{"formula": "Cs2BaPbCl6", "sg": "P4/mmm", "case": "at 6 GPa", "xc": "MACE-MPA-0 (machine-learned potential)", "cell volume per atom [Å³/atom]": 33.9}
{"formula": "ordered Ge0.5Si0.5O2", "sg": "Cmmm, no. 65", "case": "+1.5% uniaxial strain along [100]", "xc": "rigid-ion Morse (force field)", "cell volume per atom [Å³/atom]": 8.9}